First-principles data

1. Rh [No. 225], decohesion at a (111) layer of vanadium atoms substituting for rhodium, 4.0 V per nm² or 1 per 4 primitive cells of the plane, neutral cell, cut between atomic planes 2.19 Å apart: PBEsol on rescaled r²SCAN geometries (remark: not checked against measurements; may be of another magnetic state) relaxed work of separation (both faces together) 5.18 J/m²
2. Ir [No. 225], cleavage fracture on a (111) plane decorated with Fe_Ir substitutional defects, 3.91 Fe per nm² or 1 per 4 primitive cells of the plane, neutral cell, cut between atomic planes 2.22 Å apart: r2SCAN meta-GGA (remark: not checked against measurements) relaxed work of separation (both faces together) 5.11 J/m²
3. Y [No. 194], cleavage fracture on (101̄0) planes, cut between atomic planes 2.13 Å apart: r²SCAN+rVV10 on r²SCAN geometries (remark: not checked against measurements) relaxed work of separation (both faces together, in the 1×1 cell) 2.30 J/m², rigid work of separation (both faces together, unrelaxed) 2.38 J/m², peak traction (in rigid separation, estimated at r2SCAN's peak opening) 9.48 GPa
4. Cu [No. 225], cleavage fracture on a (100) plane decorated with Mg_Cu substitutional defects, 3.92 Mg per nm² or 1 per 4 primitive cells of the plane, neutral cell, cut between atomic planes 1.79 Å apart: RPBE on rescaled r²SCAN geometries (remark: not checked against measurements) relaxed work of separation (both faces together) 2.23 J/m²
5. CoSi [P213], cleavage on the (100) plane, B20 structure, cut between atomic planes 1.28 Å apart, with Co and Si outermost on both sides: r2SCAN meta-GGA (remark: not checked against measurements; r2SCAN probably overstates the clean faces' magnetism) relaxed work of separation (both faces together, in the 1×1 cell) 4.05 J/m², rigid work of separation (both faces together, unrelaxed) 4.33 J/m², peak traction (in rigid separation) 35.1 GPa, opening at the peak traction 0.49 Å, rigid work of separation per broken bond 0.37 eV
6. Mo [No. 229], cleavage fracture on a (100) plane decorated with P_Mo substitutional defects, 2.52 P per nm² or 1 per 4 primitive cells of the plane, neutral cell, cut between atomic planes 1.58 Å apart: r²SCAN+rVV10 on r²SCAN geometries (remark: not checked against measurements; r2SCAN probably overstates the clean faces' magnetism) relaxed work of separation (both faces together) 6.57 J/m²
7. Ru [No. 194], cleavage fracture on a (0001) plane decorated with Te_Ru substitutional defects, 3.95 Te per nm² or 1 per 4 primitive cells of the plane, neutral cell, cut between atomic planes 2.13 Å apart: PBEsol on rescaled r²SCAN geometries (remark: not checked against measurements) relaxed work of separation (both faces together) 4.35 J/m²
8. TiRu [No. 221], cleavage fracture on (100) planes, cut between atomic planes 1.53 Å apart, with Ti outermost on one side and Ru on the other: PBEsol on rescaled r²SCAN geometries (remark: not checked against measurements; may be of another magnetic state) relaxed work of separation (both faces together, in the 1×1 cell) 6.55 J/m², rigid work of separation (both faces together, unrelaxed) 7.21 J/m², peak traction (in rigid separation, estimated at r2SCAN's peak opening) 43.0 GPa
9. HfS₂ [No. 164], cleavage fracture on (101̄0) planes, 1T polytype, with a stepped cut in a cell of 3.63 × 11.75 Å: r²SCAN+rVV10 (remark: not checked against measurements; may depend on the slab's thickness) relaxed work of separation (both faces together, for the lowest structure found in r2SCAN+rVV10) 1.562 J/m²
10. Sc [No. 194], cleavage fracture on (101̄0) planes, cut between atomic planes 1.92 Å apart: RPBE on rescaled r²SCAN geometries (remark: not checked against measurements) relaxed work of separation (both faces together, in the 1×1 cell) 2.22 J/m², rigid work of separation (both faces together, unrelaxed) 2.31 J/m², peak traction (in rigid separation, estimated at r2SCAN's peak opening) 10.4 GPa
11. SnCu₃ [No. 59], cleavage fracture on (100) planes, D0a structure, axes b < c < a, cut between atomic planes 1.35 Å apart, with Cu and Sn outermost on one side and Cu on the other: RPBE on rescaled r²SCAN geometries (remark: not checked against measurements) relaxed work of separation (both faces together, in the 1×1 cell) 1.645 J/m², rigid work of separation (both faces together, unrelaxed) 1.914 J/m², peak traction (in rigid separation, estimated at r2SCAN's peak opening) 12.3 GPa
12. BeTe [No. 216], cleavage fracture on (111) planes, cut between atomic planes 2.45 Å apart, with Be outermost on one side and Te on the other: r2SCAN meta-GGA (remark: not checked against measurements; may depend on the slab's thickness) relaxed work of separation (both faces together, in the 1×1 cell) 2.38 J/m², rigid work of separation (both faces together, unrelaxed) 2.58 J/m², rigid work of separation per broken bond 2.24 eV
13. ZrC [No. 225], cleavage fracture on (210) planes, with a stepped cut in a cell of 4.71 × 10.54 Å: r2SCAN meta-GGA (remark: not checked against measurements) relaxed work of separation (both faces together, for the lowest structure found in r2SCAN) 4.75 J/m²
14. CoSi₂ [No. 225], cleavage fracture on (211) planes, fluorite-type structure, cut between atomic planes 1.08 Å apart, with Co and Si outermost on both sides: PBEsol on rescaled r²SCAN geometries (remark: not checked against measurements) relaxed work of separation (both faces together, in the 1×1 cell) 4.18 J/m², rigid work of separation (both faces together, unrelaxed) 4.54 J/m², peak traction (in rigid separation, estimated at r2SCAN's peak opening) 31.1 GPa
15. CuAl2 [I4/mcm], cleavage on the (001) plane, C16 structure, cut between atomic planes 1.20 Å apart, with Cu outermost on one side and Al on the other: r²SCAN+rVV10 on r²SCAN geometries (remark: not checked against measurements) relaxed work of separation (both faces together, in the 1×1 cell) 3.25 J/m², rigid work of separation (both faces together, unrelaxed) 3.57 J/m², peak traction (in rigid separation, estimated at r2SCAN's peak opening) 19.7 GPa